First-principles data

HSEsol+SOC run on BaNiGe2 [R-3m, rhombohedral] finished: theoretical VBM–CBM gap = 0.00 eV
LDA run on orthorhombic PtSi [Pnma, orthorhombic], (001) slab, 8.9 Å film finished: theoretical VBM–CBM gap = 0.00 eV [lab value: bulk PtSi (B31, Pnma): band gap 0 eV (a metal, no gap)]